DFT results

an adlayer of CH on Si-terminated CoSi2(111), 1.12 nm² cell by RPBE//rev-vdW-DF2 (remark: not checked against measurements) → E_f per adsorbate at 0.9 nm⁻² (average, referenced to CH4(g) and H2(g)) 2.31 eV
SiF adsorbate layer on the Si termination of C49-TiSi2(021) (axis convention a < c < b), slab area 1.36 × 10⁻¹⁴ cm² per cell by RPBE//rev-vdW-DF2 (remark: not checked against measurements) → integral formation energy per adsorbate at 0.7 nm⁻² coverage, vs. HF(g), SiH4(g) and H2(g) -1.37 eV, integral formation energy per adsorbate at 2.2 nm⁻² coverage, vs. HF(g), SiH4(g) and H2(g) -1.31 eV, integral formation energy per adsorbate at 3.7 nm⁻² coverage, vs. HF(g), SiH4(g) and H2(g) -1.16 eV, integral formation energy per adsorbate at 11.1 nm⁻² coverage, vs. HF(g), SiH4(g) and H2(g) -0.75 eV
C adatom layer on the (211) face of rhodium, slab area 1.07 × 10⁻¹⁴ cm² per cell by RPBE//rev-vdW-DF2 (remark: the surface itself rearranges; lies above a mixture of thinner and denser layers in rev-vdW-DF2) → E_f per adsorbate at 15.0 nm⁻² (average, referenced to CH4(g) and H2(g)) 2.32 eV
acetylacetonate (acac) adlayer on Ir(211), 1.82 nm² cell, acac: acetylacetonate by optB88-vdW//rev-vdW-DF2 (remark: not checked against measurements; lies above a mixture of thinner and denser layers in rev-vdW-DF2) → integral formation energy per adsorbate at 3.3 nm⁻² coverage, vs. CH4(g), H2O(g) and H2(g) 3.99 eV